With PBEsol on r2SCAN+rVV10 geometries, we obtain for the Y_Ti defect at a head-to-tail 90° (101) domain wall in tetragonal PbTiO3 (charge -1, defect at (0.5, 0.5, 0.5) of the non-polar parent's cell, one defect per 89 Å² of wall) (remark: not checked against measurements; the periodic cell distorts the wall's potential step; uncorrected for its images' field, which can attract the wall; a lower bound) an overall activation energy for the domain wall to cross the defect, easier direction of 0.163 eV and an overall energy barrier for the domain wall to pass the defect, harder direction of 0.164 eV.